First-principles data

* Rh3 Sb1 Zn2 (space group P-3m1): GGA-PBEsol compression modulus 193 GPa
* MoRh3Zn2 (space group P4/mmm): GGA-PBEsol compression modulus 226 GPa
* Ca1 N2 Sn1 (space group R-3m): PET-OMAD-S (machine-learned potential) compression modulus 149 GPa
* Cu2 Ge3 O8 (space group C2/m): MACE-MPA-0 (machine-learned potential) (remark: not the ground state) compression modulus 129 GPa